DFT results

When In4Bi (P-3m1, #164) is calculated with r2SCAN+SOC, the density of states within about 0.2 eV of the Fermi level is 0.429 states/eV per atom. When LaIr2Al2 (I4/mmm, #139) (on the lattice of LaIr2Ga2) is calculated with vdW-DF, the density of states within about 0.2 eV of the Fermi level is 0.514 states/eV per atom. When WCoIr (Imm2, #44) is calculated with r2SCAN+SOC, the density of states within about 0.2 eV of the Fermi level is 0.825 states/eV per atom, the largest spin moment on one atom is 1.438 μB and the largest orbital moment on one atom, in size is 0.117 μB. When Zr6WPt (I4/mmm, #139) (-2.4% uniaxial strain along [110]) is calculated with DFT-r2SCAN, the density of states within about 0.2 eV of the Fermi level is 1.024 states/eV per atom, the energy relative to the unstrained cell is 5.521 meV/atom and the uniaxial stress, positive in tension is -3.581 GPa. When SrAu2Ga (R-3m, #166) is calculated with DFT (LDA), the density of states within about 0.2 eV of the Fermi level is 0.448 states/eV per atom and the mean Fermi velocity is 7.788 10⁵ m/s. We ran TASK on PtAgCu3 (R3m, #160) (on the lattice of NiAgCu3) and found that its density of states within about 0.2 eV of the Fermi level is 0.278 states/eV per atom. When Ge2Pb7C (R3m, #160) is calculated with vdW-DF3-opt2, the density of states within about 0.2 eV of the Fermi level is 0.272 states/eV per atom. We ran DFT-r2SCAN on MoVSi2 (P2/m, #10) (on the lattice of TiVSi2) and found that its density of states within about 0.2 eV of the Fermi level is 0.680 states/eV per atom and its mean Fermi velocity is 5.445 10⁵ m/s.